DFT results

At the LAK on r²SCAN geometries level, an O atom (bonded to 1 In and 3 Zn; 3.28 Å from the defect) at an O vacancy (charge +2; the missing O was bonded to 3 Zn; nearest metals Zn at 2.1 Å, Zn at 2.2 Å, Zn at 2.8 Å, Zn at 2.8 Å and Zn at 3.2 Å) in non-crystalline In-Zn oxide of metal composition In:Zn = 1:2 (remark: such values missed their lab check; a learned potential made the glass) shows a ¹⁷O quadrupolar coupling constant C_Q of 1.38 MHz.
At the LAK on r²SCAN geometries level, an O atom (bonded to 3 Ga; to 3 Ga and 1 Zn without the defect; 2.09 Å from the defect) at an O vacancy (charge +2; the missing O was bonded to 3 Ga; nearest metals Ga at 1.8 Å, Ga at 2.4 Å, Ga at 2.6 Å, Ga at 2.9 Å and Ga at 3.3 Å) in non-crystalline Ga-Zn oxide of metal composition Ga:Zn = 5:1 (remark: such values missed their lab check; a learned potential made the glass; includes a lasting rearrangement of the glass) shows a ¹⁷O quadrupolar coupling constant C_Q of 5.77 MHz.
At the HSE06 on r²SCAN geometries level, an O atom (bonded to 3 Ga; 2.39 Å from the defect) at an O vacancy (charge 0; the missing O was bonded to 4 Ga; nearest metals Ga at 1.2 Å, Ga at 1.7 Å, Ga at 2.2 Å, Ga at 2.5 Å and Ga at 3.5 Å) in non-crystalline Ga₂O₃ (remark: such values missed their lab check; a learned potential made the glass) shows a ¹⁷O quadrupolar coupling constant C_Q of 4.38 MHz.
At the HSE06 on r²SCAN geometries level, an O atom (neighbours Ga at 1.86 Å (which has 4 O), Ga at 2.03 Å (4 O), Zn at 2.03 Å (5 O), Zn at 2.07 Å (5 O); 3.77 Å from the defect) at an O vacancy with one H 3.6 Å away (charge -1; as H on metal; the missing O was bonded to 2 Ga and 1 Zn; the metals nearest to the vacant site are Ga at 1.5 Å, Ga at 1.6 Å, Zn at 2.1 Å, Ga at 3.2 Å and Ga at 3.2 Å) in non-crystalline Ga-Zn oxide of metal composition Ga:Zn = 2:1 (remark: such values missed their lab check; a learned potential made the glass; metals trap two of the electrons; includes a lasting rearrangement of the glass; the sign means little, as η is near 1) shows a ¹⁷O quadrupolar coupling constant C_Q of -2.80 MHz and a η (EFG) of 0.97.
According to LAK on r²SCAN geometries, an O atom (bonded to 4 Zn; 3.08 Å from the defect) at an O vacancy with one H 2.6 Å away (charge -1; as H on metal; the missing O was bonded to 1 Ga and 2 Zn; the metals nearest to the vacant site are Zn at 1.4 Å, Zn at 1.5 Å, Zn at 1.8 Å, Ga at 2.5 Å and Zn at 2.9 Å) in non-crystalline Ga-Zn oxide of metal composition Ga:Zn = 1:5 (remark: such values missed their lab check; a learned potential made the glass; it may ionize in a larger cell; metals trap two of the electrons, and in HSE06 such forms are almost never as stable as charge +1) has a ¹⁷O quadrupolar coupling constant C_Q of -1.79 MHz.
At the LAK on r²SCAN geometries level, an O atom (bonded to 2 In and 1 Zn; to 3 In and 1 Zn without the defect; 3.03 Å from the defect) at an O vacancy with one H 2.2 Å away (charge -1; as H on metal; the missing O was bonded to 2 In and 1 Zn; the metals nearest to the vacant site are In at 1.6 Å, In at 1.8 Å, Zn at 2.3 Å, In at 3.2 Å and In at 3.3 Å) in non-crystalline In-Zn oxide of metal composition In:Zn = 1:1 (remark: such values missed their lab check; a learned potential made the glass; the structure isn't a minimum in HSE06; it may ionize in a larger cell; metals trap two of the electrons, and in HSE06 such forms are almost never as stable as charge +1) shows a ¹⁷O quadrupolar coupling constant C_Q of 3.02 MHz.
According to HSE06 on r²SCAN geometries, an O atom (bonded to 2 In and 1 Ga; 3.99 Å from the defect) at interstitial H (charge -1; as H on metal; nearest metals In at 1.9 Å, Ga at 1.9 Å, Zn at 2.0 Å, Ga at 3.1 Å and Ga at 3.3 Å) in amorphous phase of In-Ga-Zn-O with 1:3:2 cation stoichiometry (remark: such values missed their lab check; a learned potential made the glass; usually not the lowest form at this charge) has a ¹⁷O quadrupolar coupling constant C_Q of 6.11 MHz.
At the LAK on r²SCAN geometries level, an O atom (bonded to 4 Zn; 2.86 Å from the defect) at an O vacancy holding one H (charge +1; as H on metal; the missing O was bonded to 2 In and 2 Zn; nearest metals Zn at 2.0 Å, In at 2.2 Å, Zn at 2.3 Å, In at 2.4 Å and In at 2.8 Å) in amorphous In-Zn oxide (In:Zn = 1:5) (remark: such values missed their lab check; a learned potential made the glass; the sign means little, as η is near 1) shows a ¹⁷O quadrupolar coupling constant C_Q of -2.16 MHz.
At the r2SCAN level, an O atom (bonded to 3 In and 1 Zn at 2.09 to 2.18 Å) in amorphous phase of In-Ga-Zn-O with 3:2:1 cation stoichiometry (defect-free, quenched sample 8) (remark: such values missed their lab check; a learned potential made the glass) shows a ¹⁷O quadrupolar coupling constant C_Q of 2.40 MHz and a η (EFG) of 0.82.
At the HSE06 on r²SCAN geometries level, an O atom (bonded to 1 In and 2 Ga; 2.90 Å from the defect) (the higher in coupling of 2 such) at an O vacancy holding two H (charge 0; as two H on metals; the missing O was bonded to 2 In and 1 Ga; nearest metals Ga at 1.9 Å, Ga at 2.7 Å, In at 2.9 Å, Ga at 3.2 Å and In at 3.3 Å) in non-crystalline In-Ga oxide of metal composition In:Ga = 1:2 (remark: such values missed their lab check; a learned potential made the glass) shows a ¹⁷O quadrupolar coupling constant C_Q of 5.17 MHz.
According to HSE06 on r²SCAN geometries, an O atom (bonded to 1 In, 1 Ga and 2 Zn; 3.05 Å from the defect) at an O vacancy (charge +2; the missing O was bonded to 2 In, 1 Ga and 1 Zn; nearest metals In at 2.3 Å, Zn at 2.5 Å, Ga at 2.8 Å, In at 2.8 Å and Ga at 3.0 Å) in amorphous In-Ga-Zn oxide (In:Ga:Zn = 1:1:2) (remark: such values missed their lab check; a learned potential made the glass; the sign means little, as η is near 1) has a ¹⁷O quadrupolar coupling constant C_Q of -4.43 MHz.
At the r2SCAN level, an O atom (bonded to 2 In and 1 Ga; 2.50 Å from the defect) at an O vacancy (charge +2; the missing O was bonded to 4 In; nearest metals In at 2.5 Å, In at 2.6 Å, In at 2.7 Å, In at 2.8 Å and Ga at 2.9 Å) in amorphous In-Ga oxide (In:Ga = 3:1) (remark: such values missed their lab check; a learned potential made the glass) shows a ¹⁷O quadrupolar coupling constant C_Q of 3.74 MHz and a η (EFG) of 0.16.